When a sliding vdW homobilayer of GaS (0° twist, initial stacking AbbA BccB, final stacking AbbA CaaC) (8 GPa pressure applied perpendicular to the layers, first letter is the lowest site, anion sites in capitals) is calculated with optB86b-vdW (remark: not checked against measurements; this method probably binds layers somewhat too strongly), the interlayer sliding barrier is 73.21 meV per unit cell and the sliding energy barrier per unit area is 6.552 meV/Å^2.